Calculated properties

HSE predicts that Ca2InGaPN (Imm2) has a computed band gap Eg of 0.00 eV.
PBEsol+DMFT predicts that Cr1 Ru3 (P63/mmc) has a computed band gap Eg of 0.00 eV.
PBEsol+DMFT predicts that the (110) surface plane of Cu1 Mg3 Rh2 (P4/mmm) (film 8.9 angstroms in thickness) has a computed band gap Eg of 0.00 eV.
HSE predicts that C1 Hf3 N2 Zr1 (R3m) has a computed band gap Eg of 0.00 eV.
HSE predicts that the (0001) surface of Sr3IrN3 (P63/m) (5.2 Å film) has a computed band gap Eg of 0.00 eV.
PBEsol+D3(BJ) gives HBiSe2O6 (Cmc21) a computed band gap Eg of 3.43 eV.
GGA-PBEsol gives the (010) surface plane of Ag2 Se4 Tl2 U1 (C2/m) (film 4.2 angstroms in thickness) (remark: doubtful: the gap is so narrow that the bands may be crossed or inverted) a computed band gap Eg of 0.09 eV.
HSE predicts that Ca2 O5 W1 (C2) has a computed band gap Eg of 4.59 eV.
HSE gives the (110) surface plane of Au1 Bi2 In6 (P2/m) (film 7.6 angstroms in thickness) a computed band gap Eg of 0.00 eV.
HSE predicts that Bi1 In1 Sn1 (P3m1) has a computed band gap Eg of 0.00 eV.
GAM gives Co1 Ga2 Zr1 (Cmcm) a computed band gap Eg of 0.00 eV.
TASK predicts that the (100) surface plane of Al1 In1 O3 (Pnma) (film 7.9 angstroms in thickness) has a computed band gap Eg of 3.20 eV.
HISS gives Ge8S3Se3Te2 (Cm) a computed band gap Eg of 1.50 eV.
WC gives the (110) surface plane of Al3 Mn2 Ni1 (P4/mmm) (film 3.9 angstroms in thickness) a computed band gap Eg of 0.00 eV.
When La2O3 (P-3m1) is measured, the band gap is 6.0 eV. PBEsol+D3 predicts that hexagonal lanthanum oxide (P-3m1) has a computed band gap Eg of 3.80 eV.
PBEsol+DMFT predicts that Fe8 S4 Se3 Te1 (I4mm) has a computed band gap Eg of 0.00 eV.